{"compound": "gas-phase reaction InH2(SMe) → InH2 + SMe", "method": "ωB97M(2)//PBE0-D3(BJ)", "remark": "not checked against measurements", "bond-breaking enthalpy at 298 K [kJ/mol]": 306.5}
{"compound": "gaseous ZrI", "system": "name: zirconium monoiodide", "method": "B2GP-PLYP-D3(BJ)//ωB97X-D3(BJ)", "remark": "not checked against measurements; a ground state's spin is unsure", "ionization energy (adiabatic) [eV]": 6.35}
{"compound": "gas-phase dissociation ZnMeBr⁻ → ZnMe + Br⁻", "method": "ωB97M-V//ωB97X-D3(BJ)", "remark": "not checked against measurements", "dissociation energy D_0 [eV]": 1.09}
{"compound": "SF6 adsorbed on a free monolayer of MoS2, with one top S in 16 missing", "system": "coverage 0.72 per nm², intact", "method": "r²SCAN+rVV10", "net charge of the adsorbed species by Bader partitioning [e]": -0.04, "change in vacuum level on adsorption [eV]": -0.05}